Simulation summary

| Compound | Space group | Theory | Remark | Formation energy from the elements [eV per atom] |
|---|---|---|---|---|
| CoNi₆Pt | P4/mmm, tetragonal | MACE-MPA-0 (machine-learned potential) | - | 0.0 |
| ordered Sc₀.₅In₀.₅N | R3̄m, rhombohedral | PET-OMAD-S (machine-learned potential) | - | -0.9 |
| B₄N₃P | Imm2, orthorhombic | PBE+D3(BJ) | - | -0.5 |
| Sb4SeTe5 | P1 | r²SCAN+D3(BJ) | - | -0.1 |
| ordered Ta₀.₅Nb₀.₅Fe₂In | R3̄m, rhombohedral | MACE-MPA-0 (machine-learned potential) | - | 0.0 |
| ZrHfSi2 | Pmmm | PBEsol | - | -0.6 |
| BiGaO₃ | R3̄c, rhombohedral | PBE | doubtful: it includes the strain energy of another functional's geometry | -1.4 |
| ordered PbZr₀.₅Ti₀.₅O₃ | Cm, monoclinic | SevenNet-l3i5 (machine-learned potential) | - | -2.4 |
| B13Ge2 | R-3m | PET-OMAD-S (machine-learned potential) | - | 0.3 |
| AgInNi | P3m1, trigonal | SevenNet-l3i5 (machine-learned potential) | - | 0.0 |
| AsGa₂N | P4̄m2, tetragonal | PBE | - | -0.1 |
| C₃GeNb₄ | P4̄3m, cubic | r²SCAN | - | 0.0 |
| ordered In₀.₅Ga₀.₅Te | P6̄m2, hexagonal | vdW-DF | doubtful: it includes the strain energy of another functional's geometry | -0.3 |
| ordered LiGaSe₁.₅Te₀.₅ | P3m1, trigonal | LDA | doubtful: it includes the strain energy of another functional's geometry | -0.5 |
| OPb₂Se | P4̄m2, tetragonal | LDA | - | -0.5 |
| CaF₄Pb | R3̄m, rhombohedral | PBE+D3(BJ) | - | -3.3 |